Computed values

## α-alumina, Ca-Zr pair (CaAl–ZrAl), charge +2, spin 1, about C1 symmetry, nucleus: Al with 6 O at 1.79 to 2.16 Å, 2.16 Å from the atom with the most spin
DD-PBE0 on HSE06 geometries results
remark: the isotropic part lacks core polarization
²⁷Al isotropic hyperfine coupling constant: -13.6 MHz
²⁷Al dipolar hyperfine coupling b (A$_∥$ = a$_{iso}$ + 2b): 0.33 MHz

## aluminum nitride, Mg-H pair (Mg$_{\mathrm{Al}}$–H$_{\mathrm{i}}$), charge +1, spin 1/2, about Cs symmetry, nucleus: Al with 4 N at 1.87 to 1.91 Å, 1.91 Å from the atom with the most spin, mean of 2 alike
DD-PBE0 on HSE06 geometries results
remark: the isotropic part lacks core polarization
²⁷Al isotropic hyperfine coupling constant: -24.9 MHz
²⁷Al dipolar hyperfine coupling b (A$_∥$ = a$_{iso}$ + 2b): 0.90 MHz

## HZO (space group Pc), Al-C pair (AlZr–CO), polar orthorhombic phase, Hf and Zr in alternate (001) planes, charge 0, spin 1/2, on the O site with 1 Hf and 2 Zr at a mean 2.11 Å, about C1 symmetry, nucleus: Al with 3 O at 1.77 to 1.85 Å and 1 C at 1.94 Å, part of the defect, 1.94 Å from the atom with the most spin
DFT-HSE06 results
remark: the isotropic part lacks core polarization
²⁷Al isotropic hyperfine coupling constant: -50.4 MHz
²⁷Al dipolar hyperfine coupling b (A$_∥$ = a$_{iso}$ + 2b): 1.94 MHz